| crystal | symmetry | case | method | remark | result |
|---|---|---|---|---|---|
| zircon-type HfSiO4 | - | La_Hf–Ti_Hf complex, minimum-energy configuration at every charge state | HSE06 | the supercell may bias an open shell's anisotropy; not checked against measurements | minimum eigenvalue of the elastic dipole tensor P(q = +1), electron chemical potential at the VBM (positive for a defect that expands the host) 14.7 eV; middle eigenvalue of the elastic dipole tensor, charge state +1, E_F at the valence band maximum (positive for lattice expansion) 16.3 eV; largest principal value of the elastic dipole tensor in charge state +1 with the Fermi level at the VBM (positive for lattice expansion) 26.3 eV |
| 4H-SiC | P63mc | F on C's site next to Ge on Si's site, in its lowest form at each charge | r2SCAN | not checked against measurements | minimum eigenvalue of the elastic dipole tensor P(q = +1), electron chemical potential at the VBM (positive for a defect that expands the host) -0.9 eV; middle eigenvalue of the elastic dipole tensor, charge state +1, E_F at the valence band maximum (positive for lattice expansion) 9.6 eV; largest principal value of the elastic dipole tensor in charge state +1 with the Fermi level at the VBM (positive for lattice expansion) 21.0 eV |
| α-Al2O3 | - | C_O–Ca_Al complex, minimum-energy configuration at every charge state | r2SCAN | the supercell may bias an open shell's anisotropy; not checked against measurements | minimum eigenvalue of the elastic dipole tensor P(q = -1), electron chemical potential at the VBM (positive for a defect that expands the host) 17.7 eV; middle eigenvalue of the elastic dipole tensor, charge state -1, E_F at the valence band maximum (positive for lattice expansion) 29.8 eV; largest principal value of the elastic dipole tensor in charge state -1 with the Fermi level at the VBM (positive for lattice expansion) 38.3 eV |
| ZrSiO4 | I41/amd | La on Zr's site next to N on O's site, in its lowest form at each charge | DD-r2SCAN | the pair may not be bound; the supercell may bias an open shell's anisotropy; not checked against measurements | minimum eigenvalue of the elastic dipole tensor P(q = -1), electron chemical potential at the VBM (positive for a defect that expands the host) 27.0 eV; middle eigenvalue of the elastic dipole tensor, charge state -1, E_F at the valence band maximum (positive for lattice expansion) 29.7 eV; largest principal value of the elastic dipole tensor in charge state -1 with the Fermi level at the VBM (positive for lattice expansion) 32.1 eV |
| AlN | - | Be_Al–Vac_Al complex, minimum-energy configuration at every charge state | DD-r2SCAN | the spin is unsure; not checked against measurements | minimum eigenvalue of the elastic dipole tensor P(q = -1), electron chemical potential at the VBM (positive for a defect that expands the host) -6.3 eV; middle eigenvalue of the elastic dipole tensor, charge state -1, E_F at the valence band maximum (positive for lattice expansion) 2.8 eV; largest principal value of the elastic dipole tensor in charge state -1 with the Fermi level at the VBM (positive for lattice expansion) 5.7 eV |
| wurtzite GaN | P63mc | Fe on Ga's site next to Ge on Ga's site, in its lowest form at each charge | HSE06 | not checked against measurements | minimum principal component of the elastic dipole tensor for q = 0 (positive = expansive) 0.8 eV; second-largest principal component of the elastic dipole tensor for charge state 0 (positive if the defect expands the lattice) 1.7 eV; largest eigenvalue of the defect force-dipole tensor at charge 0 (positive when the defect expands the lattice) 3.2 eV |
| rutile SnO2 | P42/mnm | Al on Sn's site next to In on Sn's site, in its lowest form at each charge | HSE06 | the pair may not be bound; not checked against measurements | minimum eigenvalue of the elastic dipole tensor P(q = -2), electron chemical potential at the VBM (positive for a defect that expands the host) -5.8 eV; middle eigenvalue of the elastic dipole tensor, charge state -2, E_F at the valence band maximum (positive for lattice expansion) -3.6 eV; largest principal value of the elastic dipole tensor in charge state -2 with the Fermi level at the VBM (positive for lattice expansion) -0.8 eV |
| β-Si3N4 | - | Al_Si–C_N complex, minimum-energy configuration at every charge state | r2SCAN | the pair may not be bound; the supercell may bias an open shell's anisotropy; not checked against measurements | minimum eigenvalue of the elastic dipole tensor P(q = -1), electron chemical potential at the VBM (positive for a defect that expands the host) 10.8 eV; middle eigenvalue of the elastic dipole tensor, charge state -1, E_F at the valence band maximum (positive for lattice expansion) 12.6 eV; largest principal value of the elastic dipole tensor in charge state -1 with the Fermi level at the VBM (positive for lattice expansion) 17.2 eV |
| monoclinic ZrO2 | No. 14 | Nb_Zr–H_i complex, minimum-energy configuration at every charge state | r2SCAN | the supercell may bias an open shell's anisotropy; not checked against measurements | minimum eigenvalue of the elastic dipole tensor P(q = -1), electron chemical potential at the VBM (positive for a defect that expands the host) -4.0 eV; middle eigenvalue of the elastic dipole tensor, charge state -1, E_F at the valence band maximum (positive for lattice expansion) 1.4 eV; largest principal value of the elastic dipole tensor in charge state -1 with the Fermi level at the VBM (positive for lattice expansion) 5.3 eV |
| Si | - | In_Si–Pt_Si complex, minimum-energy configuration at every charge state | DD-r2SCAN | the spin is unsure | minimum eigenvalue of the elastic dipole tensor P(q = -1), electron chemical potential at the VBM (positive for a defect that expands the host) -1.4 eV; middle eigenvalue of the elastic dipole tensor, charge state -1, E_F at the valence band maximum (positive for lattice expansion) 1.3 eV; largest principal value of the elastic dipole tensor in charge state -1 with the Fermi level at the VBM (positive for lattice expansion) 17.2 eV |
| monoclinic HfO2 | No. 14 | Sr_Hf–Ta_Hf complex, minimum-energy configuration at every charge state | DD-r2SCAN | the supercell may bias an open shell's anisotropy; not checked against measurements | minimum principal component of the elastic dipole tensor for q = 0 (positive = expansive) 8.2 eV; second-largest principal component of the elastic dipole tensor for charge state 0 (positive if the defect expands the lattice) 11.1 eV; largest eigenvalue of the defect force-dipole tensor at charge 0 (positive when the defect expands the lattice) 20.3 eV |
| hexagonal GeO2 | - | Al_Ge–Y_Ge complex, minimum-energy configuration at every charge state | HSEsol | the pair may not be bound; not checked against measurements | minimum eigenvalue of the elastic dipole tensor P(q = -2), electron chemical potential at the VBM (positive for a defect that expands the host) 1.4 eV; middle eigenvalue of the elastic dipole tensor, charge state -2, E_F at the valence band maximum (positive for lattice expansion) 2.9 eV; largest principal value of the elastic dipole tensor in charge state -2 with the Fermi level at the VBM (positive for lattice expansion) 6.7 eV |